* α-quartz SiO2, substitutional Mg impurity at the Si site complexed with a substitutional F impurity at the O site (MgSi–FO), charge 0, spin 1/2, about C1 symmetry, nucleus: O with 2 Si at 1.60 to 1.62 Å, 2.56 Å from the atom with the most spin: r²SCAN on HSE06 geometries (remark: HSE06, which gave the structure, may spread the hole too far; in a test radical the isotropic part was over 25% off the all-electron value) isotropic hyperfine interaction with the oxygen-17 nucleus -8.16 MHz, anisotropic part b of the ¹⁷O hyperfine interaction (A∥ = a_iso + 2b) -8.11 MHz
* Pca2₁ ZrO2 with 3.12% Ca on cation sites, compensated by vacancies on 1.56% of O sites, εxx = εyy = -3% referred to the polar phase's (001) plane, this phase's own lowest-energy orientation, one SQS realization, Zr31CaO63: HSE06 on r²SCAN+rVV10 geometries (remark: not checked against measurements) offset of the highest occupied level from that of the polar Pca2_1 film, aligned at the anions -0.12 eV, conduction band minimum relative to that of the polar Pca21 film (aligned at the anions) -0.10 eV
* α-Ga2O3 (R-3c, no. 167), substitutional C impurity at the Ga site (CGa), defect charge +1, C in a relaxed off-site position, scattering by free carriers excluded, 1e20 defects per cm³: r²SCAN + T-matrix and Boltzmann transport (remark: this method missed its lab check on dopants that give free carriers; the defect's scattering is probably a little low) 300 K lattice thermal conductivity k⊥c 12.9 W/m·K, phonon thermal conductivity parallel to the c-axis at room temperature 13.7 W/m·K
* bare diamond(100), with symmetric dimers (2×1), surface C atom (bonded to 3 C; level with the surface's top heavy atom; one of 16 alike): r²SCAN+rVV10 shortest C-C bond distance 1.37 Å, maximum C–C bond length 1.51 Å
* amorphous In-Ga-Zn oxide (In:Ga:Zn = 2:1:2), Zn atom (bonded to 4 O; to 3 O without the defect; 2.54 Å from the defect) at interstitial H (charge -1; as a hydroxyl; nearest metals Zn at 2.3 Å, In at 2.5 Å, Zn at 2.5 Å, In at 2.6 Å and Ga at 2.7 Å): DFT (r2SCAN) (remark: such values missed their lab check; a learned potential made the glass; it may ionize in a larger cell; metals trap two of the electrons, and in HSE06 such forms are almost never as stable as charge +1; includes a lasting rearrangement of the glass) ⁶⁷Zn C_Q 19.6 MHz, quadrupolar asymmetry 0.23
* atomic H adsorbed on bare GaSb(110), coverage 0.63 per nm²: r²SCAN+rVV10 (remark: a self-trapped state could be lower; the gap nearly closes, so it's sensitive to the cell and method) adsorption energy contribution from nonlocal vdW correlation -0.02 eV, ΔZPVE upon adsorption 0.18 eV, top harmonic vibrational wavenumber of the adsorbate 1888 cm-1
* TaPd2 (Immm, no. 71): RPBE + Boltzmann transport (remark: the same calculation in r2SCAN missed its lab check) EMFP at 295 K, ∥ a (ρλ product / phonon-limited resistivity) 5.36 nm, EMFP at 295 K, ∥ b (ρλ product / phonon-limited resistivity) 6.61 nm, electron mean free path λ along c at 295 K, from the ρλ product and the phonon-limited resistivity 6.33 nm, λe along a (current-weighted, T = 295 K) 7.71 nm, current-weighted electron mean free path along the b axis at 295 K 7.56 nm, current-weighted average electronic mean free path in the c direction at 295 K 8.17 nm
* gaseous BiMe, name: methylbismuth: B2GP-PLYP-D3(BJ)//ωB97X-D3(BJ) (remark: not checked against measurements) vertical IE 7.46 eV, EA_vert 0.90 eV, electron affinity E(optimized neutral) − E(optimized anion) 0.99 eV, anion vertical detachment energy 0.96 eV